Simulation summary

In4AuSb5 (Imm2), on the lattice of In4GaSb5 by PBEsol -> lowest optical phonon at the zone centre (negative if imaginary) 19.32 cm⁻¹
LiZrNO (P-6m2) by LDA -> lowest optical phonon at the zone centre (negative if imaginary) 229.1 cm⁻¹
AlTlBi2 (I-42d, tetragonal) by PET-MAD-S 1.6 (machine-learned potential) -> lowest optical phonon at the zone centre (negative if imaginary) 24.08 cm⁻¹
Rb2SeBr4 (I4/mmm, tetragonal), +1% biaxial strain parallel to (110) by r2SCAN -> lowest optical phonon at the zone centre (negative if imaginary) 27.44 cm⁻¹, mean electronic relative permittivity 3.157, long-wavelength refractive index (mean over directions) 1.777
Ga2Al2BAs5 (R3m, rhombohedral) by PET-OMat-S (machine-learned potential) -> lowest optical phonon at the zone centre (negative if imaginary) 44.65 cm⁻¹, mean lattice thermal conductivity at 300 K 13.42 W/(m K), lattice thermal conductivity across the c axis at 300 K 14.78 W/(m K), lattice thermal conductivity along the c axis at 300 K 10.70 W/(m K), mean lattice thermal conductivity at 300 K with a single isotope of each element 13.54 W/(m K)
NbWB2 (Pmc2_1, orthorhombic) by PBEsol -> lowest optical phonon at the zone centre (negative if imaginary) 128.8 cm⁻¹, electron-phonon coupling constant λ 0.621, electrons' mean free path at 300 K 5.863 nm
Rb2MnBr4 (I4/mmm, tetragonal) by r2SCAN (remark: not the ground state) -> lowest optical phonon at the zone centre (negative if imaginary) 44.24 cm⁻¹
La3CuSnSe7 (P6_3, hexagonal), ε_[11-20] = -1.5%, uniaxial by r2SCAN -> lowest optical phonon at the zone centre (negative if imaginary) 36.47 cm⁻¹
Cu2ZnSnSeTe3 (Cm, monoclinic), +3% biaxial (001) strain at constant perpendicular cell length by r2SCAN -> lowest optical phonon at the zone centre (negative if imaginary) 57.25 cm⁻¹
PtIr2Cu3 (P-6m2, hexagonal), +1.5% biaxial strain parallel to (0001) by MACE-MPA-0 (machine-learned potential) -> lowest optical phonon at the zone centre (negative if imaginary) 43.88 cm⁻¹
tetragonal zircon bismuth vanadate (I4_1/amd, tetragonal), ε_[001] = +3%, uniaxial by r2SCAN -> lowest optical phonon at the zone centre (negative if imaginary) 45.99 cm⁻¹
Co2Fe3 (C2/m, monoclinic) by MACE-MPA-0 (machine-learned potential) -> lowest optical phonon at the zone centre (negative if imaginary) 134.3 cm⁻¹
AuPS2 (Pm, monoclinic) by BEEF-vdW -> lowest optical phonon at the zone centre (negative if imaginary) 98.72 cm⁻¹
SnBrI3 (P2_1, monoclinic), at 3 GPa by HSE06+D3(BJ) (remark: doubtful) -> lowest optical phonon at the zone centre (negative if imaginary) 19.46 cm⁻¹
MnFeAl (P4/nmm, tetragonal) by PBEsol -> lowest optical phonon at the zone centre (negative if imaginary) 147.2 cm⁻¹
NiO2F (C222_1, orthorhombic) by r2SCAN -> lowest optical phonon at the zone centre (negative if imaginary) 146.9 cm⁻¹